BePdF6 in R-3; GGA-PBE; c13: 44.40 GPa; c33: 143.0 GPa; c44: 52.91 GPa; Poisson's ratio (Voigt–Reuss–Hill average): 0.204; polycrystalline longitudinal elastic wave velocity vl: 5.017 km s⁻¹; S-wave velocity of the polycrystalline material: 3.058 km s⁻¹